| crystal | symmetry | system | functional | remark | result |
|---|---|---|---|---|---|
| N2NbO4Sr2Ta | I4, no. 79 | - | TPSSh | - | theoretical bandgap 2.15 eV |
| MgSnZn2O4 | Pmm2 | neutral O vacancy (next to 2 Sn and 2 Zn), 32-atom cell | r2SCAN+D3(BJ) | - | average outward displacement of the defect's nearest neighbors -0.043 angstrom; greatest distance moved by any host atom 0.089 angstrom |
| Al2CoHf | P4/mmm, no. 123 | Zr_Hf, substitution level 1/8 | PBEsol+DMFT | - | maximum dynamically screened moment of a d shell in the paramagnetic state 0.316 μ_B; maximum equal-time d-shell moment 1.354 μ_B |
| BaCuNiP4 | I-4m2, no. 119 | - | DFT-LDA | doubtful: it includes the strain energy of another functional's geometry | excess enthalpy over a mechanical mixture of I4/mmm BaNi2P4 and I4/mmm BaCu2P4 -15.25 meV atom⁻¹ |
| La2O6U | P-3m1, no. 164 | - | BLYP | - | heat of formation -3.49 eV per atom |
| Ag4BiIn | F-43m, no. 216 | Sn_In, substitution level 1/4 | HSE06 hybrid DFT | doubtful: it includes the strain energy of another functional's geometry | substitutional energy 0.30 eV |
| CrLiNaSe4Ti | P2/m, no. 10 | - | MS0 | - | magnetic moment per atom 0.50 μB per atom |
| S4Se2TaW2 | Cm, no. 8 | - | r2SCAN meta-GGA | - | theoretical bandgap 0.00 eV |
| Si2Ti | P3212, no. 153 | Ga_Ti, substitution level 1/9 | rMS-RPBEl | doubtful: it includes the strain energy of another functional's geometry | substitutional energy 3.30 eV |
| MoS4Sn3Te4 | Cm, no. 8 | Bi_Te (4-fold site), substitution level 1/8 | rMS-RPBEl | doubtful: it includes the strain energy of another functional's geometry | substitutional energy 0.16 eV |
| LaPdAuGe2 | - | (100) film, about 9 Å thick (on the ordered crystal's own axes), with Cd for the outermost Au | BLYP | doubtful | electronic DOS in a window of about ±0.2 eV centered on the Fermi energy 0.509 states/eV per atom |
| FeMnPtTi | F-43m, no. 216 | - | DFT (PBEsol) | - | lowest zone-center optical phonon frequency (negative if imaginary) 178.6 cm-1 |